Simulation summary

r²SCAN predicts that Ta4C3 (C2/m) has a second-order elastic constant C46 of 15.5 GPa.
r²SCAN+rVV10 gives tantalum diselenide (R-3m) a second-order elastic constant C11 of 141 GPa, a second-order elastic constant C12 of 26.0 GPa, a second-order elastic constant C13 of 11.1 GPa, a second-order elastic constant C33 of 50.6 GPa, a second-order elastic constant C44 of 7.8 GPa and a second-order elastic constant C14 of -0.4 GPa.
r²SCAN gives SrLa2MgRu (P4/mmm) an unscreened free-carrier plasma energy ħω_p of 2.88 eV, a ħω of the lowest plasmon of 10.41 eV, a plasmonic quality factor −ε1/ε2 at 633 nm of 0.30, a solar absorptance of an opaque sample of 41 %, a visible light transmittance of a 10 nm film of 35 % and a width of the hyperbolic region of 0.00 eV.
r²SCAN gives Al2Si3Sr3 (Cmcm) an electronic DOS at the Fermi energy of 0.42 per eV per atom.